Calculated properties

Crystal	Symmetry	System	Functional	Mean nearest-neighbour distance [Å]	Vertical distance between the film's topmost and bottommost nuclei [Å]	Shortest interatomic distance d_min [Å]
Nb4SbSe8	F-43m	(001) surface, 5.3 Å film	r2SCAN	2.618	3.419	2.567
Zr2Zn3 intermetallic	Fdd2, No. 43	(110) surface, film 7.7 angstroms in thickness	r2SCAN	2.578	6.529	2.442